Calculated properties

| formula | case | theory | remark | Ga solution energy with β-Ga2O3 as the Ga source and monoclinic ZrO2 as the sink [eV per Ga] |
|---|---|---|---|---|
| substrate-free ZrO2 film 6 cation layers thick, cut parallel to the (001) plane of the monoclinic P21/c crystal | bare 2×1 supercell of 54 Å² with 2 Ga substituting for Zr and 1 O vacancy, dopants in cation layer 2 from the surface | one-shot HSE06 on r2SCAN+rVV10 orbitals and geometries | not checked against measurements; the doped film is only metastable | 0.575 |